DFT results

When a face-centered cubic Pt(111)/tetragonal CuAlS2(101) Schottky contact is calculated with r2SCAN+rVV10 with HSE06 band edges (remark: this method failed a lab check: a barrier's change between two metals on one substrate), the electron Schottky barrier is 1.91 eV and the hole Schottky barrier is 1.23 eV.